First-principles data

r2SCAN+rVV10 gives Br3Cl (P-1) a Br 4p PDOS per atom integrated over occupied states of 4.9, a centre of gravity of the occupied Br 4p states with respect to the top of the valence band of -2.27 eV, a Cl 3p PDOS per atom integrated over occupied states of 5.2 and a centre of gravity of the occupied Cl 3p states with respect to the top of the valence band of -2.51 eV.
DFT (r2SCAN) predicts that BaCuP2 (P2/m, monoclinic) has a Ba 5p PDOS per atom integrated over occupied states of 6.0, a barium 5p band centre (filled states only, Fermi level at zero) of -13.65 eV, a Cu 3d PDOS per atom integrated over occupied states of 9.7, a copper 3d band centre (filled states only, Fermi level at zero) of -3.41 eV, a P 3p PDOS per atom integrated over occupied states of 4.1 and a phosphorus 3p band centre (filled states only, Fermi level at zero) of -3.28 eV.
DFT (r2SCAN) predicts that K2IrH2F8 (P2_1/c, monoclinic) has a K 3p PDOS per atom integrated over occupied states of 6.0, a centre of gravity of the occupied K 3p states with respect to the top of the valence band of -11.72 eV, an Ir 5d PDOS per atom integrated over occupied states of 6.5, a centre of gravity of the occupied Ir 5d states with respect to the top of the valence band of -3.17 eV, a H 1s PDOS per atom integrated over occupied states of 0.3 and a centre of gravity of the occupied H 1s states with respect to the top of the valence band of -8.03 eV.
DFT (r2SCAN) predicts that FeRh4IrPt2 (P2/m, monoclinic) has a Pt 5d PDOS per atom integrated over occupied states of 8.9 and a platinum 5d band centre (filled states only, Fermi level at zero) of -3.73 eV.
DFT (r2SCAN) predicts that Sc3Au5 (P4/mmm, tetragonal) has a Sc 3d PDOS per atom integrated over occupied states of 1.9, a scandium 3d band centre (filled states only, Fermi level at zero) of -2.57 eV, an Au 5d PDOS per atom integrated over occupied states of 9.6 and a gold 5d band centre (filled states only, Fermi level at zero) of -4.99 eV.
DFT (r2SCAN) predicts that NiPt2Sn4 (R-3m, rhombohedral) has a Sn 5p PDOS per atom integrated over occupied states of 2.5 and a tin 5p band centre (filled states only, Fermi level at zero) of -3.81 eV.
DFT (r2SCAN) gives HfS2 (Fd-3m, cubic) a Hf 5d PDOS per atom integrated over occupied states of 2.6, a S 3p PDOS per atom integrated over occupied states of 4.6 and a centre of gravity of the occupied S 3p states with respect to the top of the valence band of -2.32 eV.
r2SCAN+U gives olivine LiNiPO4 a Ni 3d PDOS per atom integrated over occupied states of 8.2, a centre of gravity of the occupied Ni 3d states with respect to the top of the valence band of -2.19 eV, a P 3p PDOS per atom integrated over occupied states of 1.0, a centre of gravity of the occupied P 3p states with respect to the top of the valence band of -5.37 eV, an O 2p PDOS per atom integrated over occupied states of 5.1 and a centre of gravity of the occupied O 2p states with respect to the top of the valence band of -3.12 eV.